Simulation summary

formula; space group; case; method; remark; result; observed
InGa2TeSe2; P1, No. 1; neutral vacant indium site (next to 1 Ga and 3 Se), 36 atoms per supercell; AK13; -; "computed largest energy gap near the Fermi level 1.229 eV; computed energy separation between the highest filled and lowest empty states 0.000 eV"; -
YCd2SbO6; R3, No. 146; neutral vacant yttrium site, 40 atoms per supercell, pure elements as reference; PET-OMat-S (machine-learned potential); -; defect formation enthalpy ΔHf 12.84 eV; -
Hf3TiN4; C2/m; -; HSE06; -; near-Fermi-level density of states (DOS, window half-width ≈ 0.4 eV) 0.297 states/eV per atom; -
LiNbO3-type MgTiO3; R3c; Sr substituting for Ti, 1 in 8; HSE06; -; "computed largest energy gap near the Fermi level 2.309 eV; computed energy separation between the highest filled and lowest empty states 1.899 eV; total spin moment per cell 2 μB; maximum local spin moment 0.530 μB"; undoped MgTiO3 (R-3): band gap = 3.7 eV (298 K)
ordered In0.5Ga0.5N; -; (100) slab, ~8 Å thick ({11-20} of the parent hexagonal lattice), outermost In replaced by Y; PBEsol; -; "mean nearest-neighbour distance 1.974 Å; height difference Δz between the highest and lowest atoms 7.056 Å; substituent–host NN distance in the slab 2.149 Å"; -
Y2AgZn4Al3; C222, No. 21; cadmium substituting for zinc (site 2 of 3), 1 out of 12; r2SCAN; -; substitution energy 0.42 eV; -
Hf6VZn5(010) surface; Cmmm, No. 65; d_slab = 13.9 Å; r2SCAN; doubtful; work function φ 4.17 eV; -
ordered Sn0.5Ge0.5Te; Pmc2_1, No. 26; free-standing 2D crystal, 2 layers thick; r²SCAN+rVV10; doubtful: the cells may differ in a second way, such as a distortion that only some of them made, so their differences needn't come from the stated change; energy of cleavage 0.55 J/m^2; -
ZnTe (zinc telluride); P6_422, No. 181; rhenium substituting for zinc, 1 out of 12; vdW-DF-cx; -; "total spin moment per cell 1 μB; maximum local spin moment 0.762 μB"; -
Ba2SrFe2SnO9; P-3m1; -; PBEsol+DMFT; -; "largest persistent d-electron local moment in the paramagnet 3.851 μB; largest equal-time local magnetic moment of any d shell 4.001 μB"; -
RhCu2Zn5; C2/m, No. 12; neutral rhodium antisite on the zinc site (next to 4 Rh and 8 Zn), 32 atoms per supercell; r²SCAN+D3(BJ)+SOC; -; near-Fermi-level density of states (DOS, window half-width ≈ 0.4 eV) 0.273 states/eV per atom; -
Cu3Al4; R-3m, No. 166; -; optB88-vdW; -; near-Fermi-level density of states (DOS, window half-width ≈ 0.2 eV) 0.325 states/eV per atom; -
KCdFBrCl; Pm, No. 6; -; HSE06; -; volume 28.1 Å³ per atom; -
Ba4Zn3; R-3m, No. 166; -; HSE06; -; near-Fermi-level density of states (DOS, window half-width ≈ 0.4 eV) 0.881 states/eV per atom; -
Sr7Pd2Ag2; Imm2; neutral Ag vacancy (7-fold site), 33-atom cell; PBEsol; -; near-Fermi-level density of states (DOS, window half-width ≈ 0.4 eV) 0.618 states/eV per atom; -
In3Ga3AlSb7; P1; neutral Al interstitial, 28-atom cell, from the pure elements; r2SCAN; doubtful; defect formation enthalpy ΔHf 2.32 eV; -
CaY2TiP4; P2/m, No. 10; -; LDA; -; near-Fermi-level density of states (DOS, window half-width ≈ 0.4 eV) 0.237 states/eV per atom; -
CsRbAuCl(11-20) surface; R3m, No. 160; d_slab = 14.4 Å; sX-LDA; -; computed smallest valence-to-conduction band gap at the same k-point 2.440 eV; -
YRuZn2; I4/mmm, No. 139; -; PBEsol+DMFT; -; "largest persistent d-electron local moment in the paramagnet 0.086 μB; largest equal-time local magnetic moment of any d shell 1.417 μB; QP mass enhancement 1.109"; -
Sr3SiCl2; Immm; -; PBEsol; -; volume 29.8 Å³ per atom; -
Sc3RuAl3Sn2; P-62m, No. 189; tungsten substituting for scandium, 1 out of 9; r2SCAN; -; substitution energy 3.51 eV; -
Ti2Se3; P2_1/m, No. 11; -; PET-OMat-S (machine-learned potential); -; "Voigt–Reuss–Hill shear modulus 34.26 GPa; VRH Young's modulus 85.02 GPa; ν_VRH 0.241; polycrystalline longitudinal sound velocity 4.324 km/s; polycrystalline transverse sound velocity 2.526 km/s; Debye temperature ΘD from the average sound velocity 304.4 K"; -
Mo2Ir3Co3; Amm2, No. 38; -; r2SCAN; -; magnetization M 0.46 μB/atom; -
In7AlP4As4; Pm, No. 6; silicon substituting for arsenic (site 3 of 4), 25% Si doping; r2SCAN; -; "computed energy separation between the highest filled and lowest empty states 0.000 eV; computed largest energy gap near the Fermi level 0.229 eV"; -